First-principles data

## (100) LiCrP$_2$O$_7$ surface (space group P2$_1$), O-terminated, with O beneath
r²SCAN+U results
specific surface energy: 1.0 J m-2

## (100) ScHfN$_2$ surface (space group P4/mmm), terminated by half a layer of HfN, with ScN beneath
DFT-r2SCAN results
specific surface energy: 2.4 J m-2

## (010) monoclinic Nb$_6$C$_5$ surface (space group C2/m), terminated by half a layer of Nb$_2$C, with 2 C beneath
DFT-r2SCAN results
specific surface energy: 2.7 J m-2

## (101) Mg$_7$In surface (space group I4/mmm), terminated by half a layer of In, with Mg beneath
DFT-r2SCAN results
specific surface energy: 0.8 J m-2

## (010) Gd$_2$B$_4$O$_9$ surface (space group P-1), O-terminated, with Gd beneath
DFT-r2SCAN results
specific surface energy: 0.9 J m-2

## (010) orthorhombic-I ZrO$_2$ surface, O-terminated, with Zr, O and O beneath
DFT-r2SCAN results
specific surface energy: 1.9 J m-2
measured: ZrO2 (monoclinic, P21/c): mean surface energy = 3.4 J/m² (surface enthalpy, anhydrous surface, averaged over facets, calorimetry on nanoparticles)

## BaVO$_2$(AsO$_4$) (space group P2$_1$/c), (011)-oriented surface, O-terminated, with O and BaAs beneath
DFT-r2SCAN results
specific surface energy: 0.6 J m-2

## Co2Ga3 (space group P-3m1), (0001) surface, ending in Ga over Co
DFT-r2SCAN results
specific surface energy: 1.6 J m-2

## CaAg2(CO3)2 (space group R-3), (01-18) surface, ending in O over AgO
DFT-r2SCAN results
specific surface energy: 0.3 J m-2

## Mn3Sn2Ge (space group P6/mmm), (10-11) surface, ending in half a plane of Mn over Sn
DFT-r2SCAN results
specific surface energy: 1.2 J m-2

## (001) Sr$_2$Bi$_2$O$_7$ surface (space group Imma), terminated by half a layer of O, with half a layer of Sr$_2$Bi$_2$, half a layer of O and O beneath
DFT-r2SCAN results
specific surface energy: 1.2 J m-2

## normal spinel Mg2TiO4 (space group Fd-3m), (111) surface, ending in half a plane of Mg over 4 O
DFT-r2SCAN results
specific surface energy: 2.1 J m-2

## (11-2) BaGe(AsO$_4$)$_2$ surface (space group C2/m), O-terminated, with O, O, O and BaGeAs$_2$ beneath
DFT-r2SCAN results
specific surface energy: 0.6 J m-2

## (001) Y$_2$Zn$_3$Ge surface (space group Fmmm), terminated by half a layer of Y, with ZnGe beneath
DFT-r2SCAN results
specific surface energy: 1.6 J m-2

## In2Si2O7 (space group C2/m), (001) surface, ending in half a plane of In over 2 O
DFT-r2SCAN results
specific surface energy: 1.4 J m-2

## (010) Mn$_2$FeGe$_3$ surface (space group Cmmm), terminated by half a layer of FeGe, with Ge beneath
DFT-r2SCAN results
specific surface energy: 1.4 J m-2

## (001) RbY(SeO$_3$)Cl$_2$ surface (space group P-1), Rb-terminated, with Cl, Cl, Se, O and O beneath
DFT-r2SCAN results
specific surface energy: 0.1 J m-2

## (100) ordered Sc$_2$Se$_{0.5}$S$_{2.5}$ surface (space group C2/m), Sc-terminated, with 2 S beneath
DFT-r2SCAN results
specific surface energy: 0.5 J m-2

## (112) Mo$_2$CoB$_2$ surface (space group Immm), B-terminated, with Mo beneath
DFT-r2SCAN results
specific surface energy: 3.2 J m-2

## (111) GeAsTe$_2$ surface (space group Pmmm), terminated by half a layer of GeTe, with AsTe beneath
r²SCAN+rVV10 results
specific surface energy: 0.3 J m-2

## (210) K$_3$SbSe$_3$ surface (space group P2$_1$3), Sb-terminated, with K and Se beneath
r²SCAN+rVV10 results
specific surface energy: 0.4 J m-2

## (001) CsUO$_2$(SeO$_3$)Cl surface (space group P2$_1$/c), O-terminated, with Cs beneath
DFT-r2SCAN results
specific surface energy: 0.1 J m-2

## (40-1) Y$_2$SnTe$_4$ surface (space group C2/m), terminated by half a layer of Sn, with Te beneath
r²SCAN+rVV10 results
specific surface energy: 0.4 J m-2

## hexagonal La2O3 (space group P-3m1), (0001) surface, ending in O over La
DFT-r2SCAN results
specific surface energy: 0.8 J m-2